First-principles data

CsOsO$_3$N in Pnma; DFT (r2SCAN); energy of formation -1.1 eV/atom
ScFe$_{10}$Si$_2$ in C2/m; DFT (r2SCAN); energy of formation -0.2 eV/atom
ZnHf$_6$N$_4$ in Cmcm; DFT (r2SCAN); energy of formation -1.5 eV/atom
ZrTi2N4 in Cmcm; DFT (r2SCAN); energy of formation -1.7 eV/atom
Zr$_3$TlO in Cmcm; DFT (r2SCAN); energy of formation -1.2 eV/atom
USnTe$_4$ in Imm2; r2SCAN+rVV10; energy of formation -0.6 eV/atom
Th$_2$C in R$\bar{3}$m; r2SCAN+rVV10; energy of formation -0.3 eV/atom
ZrSb in Cmcm; DFT (r2SCAN); energy of formation -0.8 eV/atom